* Ba2IrCu [R3m], neutral Ir vacancy, 28-atom cell: TASK DOS within ~0.4 eV of EF 0.531 states/eV per atom
* monoclinic As2NaO7Sc [C2, No. 5], neutral O vacancy defect (Vac_O) (site 1 of 4), 33 atoms/cell: DFT-HSE06 theoretical widest gap in the density of states around EF 3.971 eV, theoretical HOMO-LUMO energy gap ΔEHL 3.971 eV